First-principles data

[transition-state theory on RPBE with PBEsol's prefactor] single Sb adatom at a densely packed step edge of Ta(110) (remark: the same calculation in r2SCAN+rVV10 missed its lab check on barriers): terrace hopping rate per path at 25 °C = 1e+06 s⁻¹, terrace hopping rate per path at 100 °C = 1.8e+07 s⁻¹, terrace hopping rate per path at 250 °C = 4.9e+08 s⁻¹, terrace hopping rate per path at 400 °C = 3e+09 s⁻¹
[transition-state theory on RPBE with r2SCAN+rVV10's prefactor] a single Ta adatom at a close-packed step of Ir(100) (remark: the same calculation in r2SCAN+rVV10 missed its lab check on barriers): terrace hopping rate per path at 25 °C = 1e-12 s⁻¹, terrace hopping rate per path at 100 °C = 7.9e-08 s⁻¹, terrace hopping rate per path at 250 °C = 0.030 s⁻¹, terrace hopping rate per path at 400 °C = 37 s⁻¹
[transition-state theory on RPBE] isolated Sb adatom on Ni(111) at an A step (square microfacet) (remark: the same calculation in r2SCAN+rVV10 missed its lab check on barriers): terrace hopping rate per path at 25 °C = 5.6e+10 s⁻¹
[transition-state theory on r2SCAN+rVV10 with PBEsol's prefactor] single Sb adatom at a densely packed step edge of Rh(100) (remark: this method missed its lab check on barriers; the program warned about an electronic state; the slab's magnetism may be an artefact): terrace hopping rate per path at 25 °C = 3.6e-06 s⁻¹, terrace hopping rate per path at 100 °C = 0.014 s⁻¹, terrace hopping rate per path at 250 °C = 170 s⁻¹, terrace hopping rate per path at 400 °C = 33000 s⁻¹